First-principles data

Formula, Symmetry, Case, Theory, Formation energy from the elements [eV/atom]
Zn3SnO5, "Pmn2_1, orthorhombic", -, r²SCAN+rVV10, -1.7
Ca3RuInP4, "Pmn2_1, orthorhombic", -, DFT (r2SCAN), -0.9
Li2(B2H7)(BH4), "P1, triclinic", -, DFT (r2SCAN), -0.3
Li6Ni2CuN3, "R-3, rhombohedral", -, DFT (PBEsol), -0.4
LaSc2Ge3, "C2/m, monoclinic", -, DFT (r2SCAN), -0.8
CdSn3As2, P3m1, -, r²SCAN+rVV10, 0.0
Co3Ni3Cu, "R-3m, rhombohedral", -, DFT (r2SCAN), 0.0
SrInAlO4, "P2_12_12_1, orthorhombic", -, r²SCAN+rVV10, -2.8
Nb3C3Sb, "Pmmm, orthorhombic", -, DFT (r2SCAN), 0.0
NbV2C, "Cmcm, orthorhombic", -, DFT (r2SCAN), -0.4
SbSe2, "C2/m, monoclinic", spin polarisation off, r²SCAN+rVV10, -0.2
In2WO5(O2), "Pna2_1, orthorhombic", spin polarisation off, r²SCAN+rVV10, -1.7
CuPtSe2, "P-3m1, trigonal", -, r²SCAN+rVV10, -0.1
Ta2VBi, "P4_2/mmc, tetragonal", -, r²SCAN+rVV10, 0.2
MgMnScO4, "P2_12_12_1, orthorhombic", -, r²SCAN+U, -3.0
AlTaWO7, P21, -, r²SCAN+rVV10, -2.8